Calculated properties

Q: What does DFT-r2SCAN give for Hf5Ga3 in P63/mcm?
A: The ρ_calc is 11.78 g/cm^3, the decomposition energy (negative if stable) is -14 meV atom⁻¹, the cohesion energy is 5.60 eV per atom and the Fermi-level density of states is 0.68 per eV per atom.

Q: What does r2SCAN+rVV10 give for Rb2CaH2F2 in I4/mmm?
A: The ρ_calc is 2.94 g/cm^3, the decomposition energy (negative if stable) is -5 meV atom⁻¹ and the cohesion energy is 3.48 eV per atom.

Q: What does DFT-r2SCAN give for Cd3Al7B12 in P-6m2?
A: The ρ_calc is 4.62 g/cm^3, the decomposition energy (negative if stable) is 48 meV atom⁻¹, the cohesion energy is 4.67 eV per atom and the Fermi-level density of states is 0.16 per eV per atom.

Task: estimate the r2SCAN+rVV10 result for K5AgO2S in P4/mmm.
Answer: ρ_calc 2.51 g/cm^3, decomposition energy (negative if stable) 33 meV atom⁻¹ and cohesion energy 2.99 eV per atom

Task: estimate the DFT-r2SCAN result for Hg2SiSe4 in I-4.
Answer: ρ_calc 6.65 g/cm^3, decomposition energy (negative if stable) -2 meV atom⁻¹ and cohesion energy 2.62 eV per atom

Task: estimate the DFT-r2SCAN result for Mg3In36CrN40 in Pm (NM calculation).
Answer: ρ_calc 6.51 g/cm^3 and cohesion energy 3.73 eV per atom

Q: What does DFT-r2SCAN give for Cu2Au9Be in Cmcm?
A: The ρ_calc is 16.63 g/cm^3, the decomposition energy (negative if stable) is 38 meV atom⁻¹, the cohesion energy is 3.55 eV per atom and the Fermi-level density of states is 0.26 per eV per atom.

Task: estimate the DFT-r2SCAN result for Ta2W6CoAl in Cmmm.
Answer: ρ_calc 16.49 g/cm^3, decomposition energy (negative if stable) 96 meV atom⁻¹, cohesion energy 7.29 eV per atom and Fermi-level density of states 0.42 per eV per atom

Task: estimate the r2SCAN+U+rVV10 result for CuMg(OH)4 in P21/c.
Answer: ρ_calc 3.37 g/cm^3 and decomposition energy (negative if stable) 30 meV atom⁻¹

Q: What does DFT-r2SCAN give for scheelite-type holmium orthovanadate?
A: The ρ_calc is 6.68 g/cm^3 and the decomposition energy (negative if stable) is 22 meV atom⁻¹.

Q: What does r2SCAN+D4 give for La2O2(CO3) (lanthanum dioxycarbonate) in C2/c?
A: The ρ_calc is 5.37 g/cm^3 and the decomposition energy (negative if stable) is -90 meV atom⁻¹.

Q: What does r2SCAN+U+rVV10 give for CuSiO3 in Pmma?
A: The ρ_calc is 3.70 g/cm^3 and the decomposition energy (negative if stable) is 64 meV atom⁻¹.

Task: estimate the vdW-DF-cx result for AlTe (aluminum monotelluride) in R-3m.
Answer: ρ_calc 4.16 g/cm^3 and decomposition energy (negative if stable) 6 meV atom⁻¹

Q: What does DFT-r2SCAN give for CaNiSb in Pnma?
A: The ρ_calc is 5.93 g/cm^3, the decomposition energy (negative if stable) is 15 meV atom⁻¹, the cohesion energy is 3.83 eV per atom and the Fermi-level density of states is 0.54 per eV per atom.

Q: What does r2SCAN+U give for K2CuCrF6 in Fm-3m?
A: The ρ_calc is 3.76 g/cm^3 and the decomposition energy (negative if stable) is 54 meV atom⁻¹.

Q: What does DFT-r2SCAN give for LaBiO4 in C2/c?
A: The ρ_calc is 7.84 g/cm^3, the decomposition energy (negative if stable) is 45 meV atom⁻¹ and the cohesion energy is 5.06 eV per atom.

Q: What does DFT-r2SCAN give for Mg3HgB6O13 in R3m?
A: The ρ_calc is 4.19 g/cm^3, the decomposition energy (negative if stable) is 23 meV atom⁻¹ and the cohesion energy is 6.00 eV per atom.

Task: estimate the r2SCAN+rVV10 result for Mg2Sn3Se8 in P-3m1.
Answer: ρ_calc 5.37 g/cm^3 and cohesion energy 3.43 eV per atom

Q: What does r2SCAN+rVV10 give for Ba3Bi2Se6 in C2/m?
A: The ρ_calc is 5.99 g/cm^3, the decomposition energy (negative if stable) is 50 meV atom⁻¹ and the cohesion energy is 4.03 eV per atom.

Q: What does DFT-r2SCAN give for Ga4Si3P3N13 in P-43n?
A: The ρ_calc is 4.10 g/cm^3, the decomposition energy (negative if stable) is -26 meV atom⁻¹ and the cohesion energy is 5.02 eV per atom.

Q: What does DFT-r2SCAN give for LiV6O7 in R-3?
A: The ρ_calc is 5.30 g/cm^3, the decomposition energy (negative if stable) is 22 meV atom⁻¹, the cohesion energy is 5.87 eV per atom and the Fermi-level density of states is 0.48 per eV per atom.

Task: estimate the DFT-r2SCAN result for Ta4Pt4C3 in P-3m1 (NM calculation).
Answer: ρ_calc 17.03 g/cm^3, cohesion energy 7.47 eV per atom and Fermi-level density of states 0.714 per eV per atom

Q: What does DFT-r2SCAN give for Ba9V4Sb2O24 in P-3m1?
A: The ρ_calc is 5.36 g/cm^3, the decomposition energy (negative if stable) is 25 meV atom⁻¹ and the cohesion energy is 5.70 eV per atom.

Task: estimate the DFT-r2SCAN result for ordered Mn3Fe2Ge1.5Si1.5 in P-62m.
Answer: ρ_calc 6.88 g/cm^3, cohesion energy 4.22 eV per atom and Fermi-level density of states 0.529 per eV per atom

Task: estimate the r2SCAN+rVV10 result for Cs2ZrO3 (caesium zirconate) in Cmce.
Answer: ρ_calc 4.65 g/cm^3 and cohesion energy 5.32 eV per atom
In the lab, Cs2ZrO3 (orthorhombic, Cmcm) shows a density of 5.2 g/cm³ (theoretical (X-ray) density).

Task: estimate the DFT-r2SCAN result for Ba2IF3 in P4/nmm.
Answer: ρ_calc 5.07 g/cm^3, decomposition energy (negative if stable) 10 meV atom⁻¹ and cohesion energy 5.01 eV per atom

Task: estimate the DFT-r2SCAN result for CsPtGa4Ge2 in P4/mmm.
Answer: ρ_calc 6.67 g/cm^3, decomposition energy (negative if stable) 31 meV atom⁻¹, cohesion energy 3.50 eV per atom and Fermi-level density of states 0.30 per eV per atom

Q: What does DFT-r2SCAN give for ordered Mg0.5Hg0.5Se0.5S0.5 in R3m?
A: The ρ_calc is 5.36 g/cm^3, the decomposition energy (negative if stable) is 78 meV atom⁻¹ and the cohesion energy is 2.81 eV per atom.

Task: estimate the DFT-r2SCAN result for BaRuO3 (barium ruthenate) in P63/mmc.
Answer: ρ_calc 6.56 g/cm^3, decomposition energy (negative if stable) 30 meV atom⁻¹ and cohesion energy 5.39 eV per atom

Task: estimate the DFT-r2SCAN result for Mn9Cu2Al5 in P4/mmm.
Answer: ρ_calc 5.78 g/cm^3, decomposition energy (negative if stable) 64 meV atom⁻¹, cohesion energy 3.61 eV per atom and Fermi-level density of states 0.54 per eV per atom

Q: What does DFT-r2SCAN give for BN (boron nitride) in P63/mmc?
A: The ρ_calc is 2.19 g/cm^3, the decomposition energy (negative if stable) is -1219 meV atom⁻¹ and the cohesion energy is 6.87 eV per atom.
Experimentally, BN (P63/mmc) has a density of 2.27 g/cm³ (hexagonal, theoretical density) and a cohesive energy of 6.6 eV per atom (hexagonal).

Task: estimate the r2SCAN+U result for Co7RhAs16O48 in C2/m.
Answer: ρ_calc 5.74 g/cm^3 and decomposition energy (negative if stable) 9 meV atom⁻¹